rev-vdW-DF2//r2SCAN+rVV10 predicts that the reaction O-Ti(OiPr)3* + H2O → O-Ti(OH)(OiPr)2* + iPrOH (co-reactant's ligand exchange; following O-H* + Ti(OiPr)4 → O-Ti(OiPr)3* + iPrOH; the grafted Ti is bonded to two O of the surface) on hydroxylated (1̄11) surface of monoclinic HfO₂, bearing 2.3 terminal and 2.3 bridging OH groups per square nanometre (1.31 nm² surface cell) (remark: not checked against measurements) has an adsorption energy before reaction (negative if bound) of -1.13 eV, a reaction energy (from the separated reactants to the separated products) of 0.24 eV, a reaction energy (from the separated reactants to the adsorbed products, before desorption) of 0.28 eV and a desorption energy of the gaseous product of -0.04 eV.